First-principles data

hybrid DFT (HSE06) run on TlCO2H, (001) film, about 9 Å thick finished: IP = 7.0 eV